DFT results

Formula  Symmetry  Method  Mass per unit volume [g/cm^3]  Energy relative to competing phases [meV atom⁻¹]  Atomization energy per atom [eV atom⁻¹]  D(E_F) [per eV per atom]
Ca3Al4Si4  Immm  r²SCAN  2.59  137  3.84  0.41